First-principles data

According to r2SCAN meta-GGA, Si substituting for Ni at the coincidence interface of Si-terminated NiSi2(111) with Ti-terminated TiN(111) (antisite on an Ni site, 1.7 Å from the interface, 0.88 nm²/antisite, 7:12 matched surface cells, rotated 10.9°, TiN strained by -2.8%/-2.8%) (remark: not checked against measurements; an idealized interface, with no sites tried inside the TiN) has a bulk-to-segregation-site energy difference for the solute, substitutional in bulk NiSi₂ as reference (negative = exothermic segregation) of -0.27 eV.
At the r2SCAN meta-GGA level, a defect pair of substitutional boron on the silicon site and an oxygen vacancy defect in alpha-quartz silicon(IV) oxide (total magnetization (μB): 0 for q = +1, 1 for q = 0, metastable minimum for q = 0) (remark: one vibration describes it poorly; from an extrapolated curve; such values missed their lab check) shows a Huang–Rhys factor on the q = 0 potential energy surface, starting from the q = +1 structure of 180.
At the ωB97M-V without VV10//ωB97X-D3(BJ) level, gaseous GeH2(OMe) (name: dihydrido(methoxo)germanium) (remark: not checked against measurements) shows a mean static electronic polarisability of 7.91 Å3.
At the harmonic transition-state theory on rev-vdW-DF2 level, the reaction Al(C₂H₅)(CH₃)* → Al(C₂H₅)* + CH₃* on Al-terminated γ-TiAl(110) (remark: this method missed its lab check on barriers; no saddle, as the path falls straight to the products; a reactant or product has no intact minimum) shows a log10 of the reverse reaction rate per site in s⁻¹ at unit coverages and 300 °C of 11.1.
At the rev-vdW-DF2 level, ruthenium monoboride [#187] (remark: not checked against measurements) shows a temperature-dependent free energy of formation evaluated at 200 °C in the harmonic approximation of -0.330 eV atom⁻¹, a temperature-dependent free energy of formation evaluated at 300 °C in the harmonic approximation of -0.330 eV atom⁻¹ and a temperature-dependent free energy of formation evaluated at 400 °C in the harmonic approximation of -0.330 eV atom⁻¹.
According to r²SCAN on r²SCAN+rVV10 geometries, substitutional La_Hf defect at the (010) 180° domain wall of Pca2_1 Hf₀.₅Zr₀.₅O₂ (same tetragonal pattern in both domains, no polar-layer offset, cation species alternating by plane along [001], defect charge -1, site (0, 0, 0) of the nonpolar parent cell, wall area per defect 53 Å², wall moving by the shift-inside path (O stays within its cation tetrahedron)) (remark: not checked against measurements) has an intrinsic domain-wall motion barrier (no defect) for the same wall area of 0.158 eV.
At the B3LYP-D4/C-PCM level, the transition state in the aqueous cleavage of the Ge-H bond of GeH(GeH3)(OH)-H (a cluster model of germanium) by HF (3 further explicit waters, etchant at 1 mol/L, direct path with no adduct; at this point: Ge-F forms, Ge-H breaks and 4 H transfers) shows a r(Ge–H_leaving) of 1.834 Å, a modulus of the imaginary frequency ωi of 1047 cm⁻¹, an interatomic distance r(Ge-F) for the developing bond of 1.926 Å and a bond angle between the attacking and departing groups of 172 deg.
At the r²SCAN+rVV10 level, the etch step (*Ge)3GeH + H2O(g) + NH3(g) → (*Ge)3Ge(OH) + H2(g) + NH3(g) (H2O replacing H, with NH3 as the proton's relay) on Ge(111) with a single hydrogen atom chemisorbed on each first-layer germanium atom (1.25 nm² supercell) shows a difference in outward supercell dipole between the transition state and the starting surface (TS minus surface) of 0.69 e Å, a transition-state Hirshfeld charge of the reacting germanium atom of 0.16 e, a transition-state Hirshfeld charge of the reacting oxygen atom of -0.30 e, a transition-state Hirshfeld charge of the reacting nitrogen atom of -0.10 e and a change in outward dipole moment per cell after the reaction step and removal of any gaseous product, relative to the surface before the step of -0.05 e Å.
According to ωB97M-V//ωB97X-D3(BJ), OH⁻ formation from BCl(OH)₂ by gas-phase DEA with loss of neutral BCl(OH) (remark: not checked against measurements) has a reaction threshold energy from thermochemistry at 0 K of 4.64 eV.
At the RPBE//rev-vdW-DF2 level, the reaction Cu(acac)2* + H* → Cu(acac)* + Hacac* on Al-terminated θ-CuAl2(001) (Hacac: acetylacetone (enol), acac: acetylacetonate) (remark: a bond is so stretched that an adsorbate may be little more than its pieces; the barrier may be far too high, as the path may not begin at the reactant's lowest pose) shows an activation energy relative to the separately adsorbed reactants of 2.06 eV.
At the r2SCAN meta-GGA level, nitrogen on the oxygen site with added hydrogen near the interface of a-HfO₂ on a-InGaZn₄O₇ (2.7 Å into the a-InGaZn₄O₇ from interface 1) (remark: one site in one model; the passivant doesn't stay bonded at the defect; this method missed its lab check) shows a d(O-H), q = +4 of 1.037 Å, a harmonic ν(O-H) at charge state +4 of 2338 cm⁻¹, an O-D stretch frequency in the harmonic approximation, charge state +4 of 1702 cm⁻¹ and an anharmonic O-D stretch wavenumber at charge state +4 of 1294 cm⁻¹.
According to optB88-vdW on rev-vdW-DF2 geometries, an ordered monolayer of the thiol C6H6S (R-SH → RS* + ½ H2, R = phenyl) on bare Ru(0001) (3.97 molecules per nm², 2 per cell) (remark: this kind of calculation missed its lab check; such changes were mostly too negative; noisy by about 0.05 eV) has a work function change upon coating of -2.07 eV.
At the scalar-relativistic r²SCAN level, the oxygen–potassium neutral-atom pair in isolation (lowest-lying state found, unrestricted orbitals) shows a net number of unpaired electrons at 0.1 Å of 3, a net number of unpaired electrons at 0.125 Å of 3, a net number of unpaired electrons at 0.15 Å of 3, a net number of unpaired electrons at 0.2 Å of 3, a net number of unpaired electrons at 0.25 Å of 3 and a net number of unpaired electrons at 0.3 Å of 3.
At the r²SCAN on r²SCAN+rVV10 geometries level, a free-standing (101) slab of polar orthorhombic (Pca21) HfO₂ with 5 cation layers (polar axis: c, adsorbates: none) (remark: not checked against measurements; includes the effect of the field from its faces' net charge; it may have no barrier to the lower form; only metastable) shows a surface excess energy per unit area relative to the parent crystal, averaged over both sides of 2.141 J m⁻² and an E − E(bulk monoclinic P21/c) of 1034.4 meV per cation.
At the HSE06 + Boltzmann transport with a constant mean free path level, Zn₂Lu [#74] (r2SCAN-relaxed structure, a < b < c) (remark: the same calculation in r2SCAN missed its lab check) shows a 295 K ordinary Hall coeff. (low field, B along a, − for electrons, + for holes) of -2.00 ×10⁻¹⁰ m³/C, a weak-field ordinary Hall coefficient at 295 K with the magnetic field along the b axis of 3.98 ×10⁻¹⁰ m³/C, a RH (ordinary, B → 0, B ∥ c, T = 295 K, negative if electron-like) of 1.80 ×10⁻¹⁰ m³/C and an ordinary Hall effect (OHE) coefficient averaged over orientations at 295 K (weak field, negative for electrons) of 1.26 ×10⁻¹⁰ m³/C.
At the PBEsol ΔSCF on r²SCAN+rVV10 geometries level, a surface Al atom (bonded to 2 F and 2 O; 2.4 Å below the surface's top heavy atom) of amorphous Al2O3 with 7.2 F per nm² (remark: its lab check passed, but had no case like this; one small patch, and a learned potential made the glass; the surface is metastable, as it has a lower form; its calibration, in a metal, may not carry over) shows a binding energy Eb of the aluminum 2p3/2 level with respect to the vacuum level on a scale anchored to one measured peak of 81.66 eV.
According to r²SCAN+rVV10, a freestanding (011)-oriented monoclinic ZrO₂ (P21/c) thin film with a thickness of 8 cation layers (surface oxygen replaced by fluorine (2 F per O), 1 O exchanged per side per 38 Å²) (remark: not checked against measurements) has a mean Bader charge of the cations in cation layer 1, counted inward from the surface and averaged over the two faces of 2.68 e, a mean Bader charge of the cations in cation layer 2, counted inward from the surface and averaged over the two faces of 2.68 e, a mean Bader charge of the cations in cation layer 3, counted inward from the surface and averaged over the two faces of 2.68 e and a mean Bader charge of the cations in cation layer 4, counted inward from the surface and averaged over the two faces of 2.67 e.
According to DFT (PBEsol), Si substituting for Al at the coincidence interface of Al-terminated θ-CuAl2(001) with O-terminated α-quartz SiO2(0001) (one solute atom per 1.08 nm², matched at 3:5 surface cells, rotated by 15°, SiO2 strained by 3.5% and -0.4%) (remark: the same calculation in r2SCAN missed its lab check; an idealized interface, with no sites tried inside the SiO2; the partner has distorted; the fracture surfaces are metastable; the conductor would break within itself first; the bare oxygen-rich face may have a lower form) has a Rice-Wang change in work of separation per solute atom, solute on the CuAl₂ fracture surface (negative if embrittling) of 0.05 eV.
At the HSE06 hybrid DFT level, a Si dangling bond (backed by three Si, a centre of the Pb family) near the interface of interface model 2 of SiO₂ on Si(111) (1.6 Å on the Si side of interface 1, EF − E_VBM(Si) = 0, against free H₂ molecules) (remark: one site in one model; not checked against measurements) shows an E_f from the H-passivated site, q = +1 of 1.14 eV, an E_f from the H-passivated site, q = 0 of 1.21 eV and an E_f from the H-passivated site, q = -1 of 2.14 eV.
At the r²SCAN-D4//ωB97X-D3(BJ) level, the gas-phase dissociation BH3(NMe3) → BH2(NMe3) + H (remark: not checked against measurements) shows a bond dissociation energy at 0 K of 4.11 eV.
According to r2SCAN meta-GGA, an O atom (bonded to 1 In and 3 Zn; 3.51 Å from the defect) at an O vacancy (charge +2; the missing O was bonded to 3 In; nearest metals In at 2.1 Å, In at 2.3 Å, In at 2.9 Å, Zn at 2.9 Å and Zn at 3.1 Å) in amorphous ternary oxide containing indium and zinc in a mole ratio of 1 to 5 (remark: such values missed their lab check; a learned potential made the glass; includes a lasting rearrangement of the glass) has a NQCC C_Q for ¹⁷O of 1.71 MHz and a quadrupole asymmetry parameter η of 0.44.
According to LAK + Boltzmann transport with a constant mean free path, KGa [Pnma] (r2SCAN structure, axes b < c < a) (remark: the same calculation in r2SCAN missed its lab check; the mean Hall coefficient's sign depends on the scattering that is assumed; may not be converged; so anisotropic that a polycrystal's value can lie far from the mean; numerically unsure, as it hardly conducts in one direction) has a 295 K ordinary Hall coeff. (low field, B along a, − for electrons, + for holes) of 4.52 ×10⁻¹⁰ m³/C, a weak-field ordinary Hall coefficient at 295 K with the magnetic field along the b axis of -64.2 ×10⁻¹⁰ m³/C, a RH (ordinary, B → 0, B ∥ c, T = 295 K, negative if electron-like) of 30.0 ×10⁻¹⁰ m³/C and an ordinary Hall effect (OHE) coefficient averaged over orientations at 295 K (weak field, negative for electrons) of -9.91 ×10⁻¹⁰ m³/C.
At the r²SCAN+rVV10 with PBEsol's Born charges and ε∞ level, SrTiO₃ (perovskite, 8 f.u. cell, 4 Ba in place of Sr) (one quasi-random cell, (001) film clamped to the lattice of SrMoO3, space group Cc, pseudocubic axes a ≤ b, single domain at 0 K and fixed strain) (remark: this method missed its lab check; for one orientation of the dopants; seems to include a switch that may be irreversible; the cell is polar, so this may be a frozen ferroelectric's response; omits the quantum motion that keeps real SrTiO3 non-polar) shows a large-signal εr (E ⊥ film plane, ±1 MV/cm) of 239, an induced out-of-plane polarisation at a field of 1 MV/cm, in the stiffer sense of 9.35 μC/cm² and an out-of-plane Wst at 1 MV/cm (stiffer field polarity) of 3.82 J/cm³.
According to r²SCAN+rVV10, polar orthorhombic (Pca21) HfO₂ with Ti on 3.12% of the cation sites (stress-free, Hf₃₁TiO₆₄ SQS supercell, one configuration) has a mean net Bader charge of Ti of 2.36 e, a mean net Bader charge of Hf of 2.73 e and a mean net Bader charge of O of -1.36 e.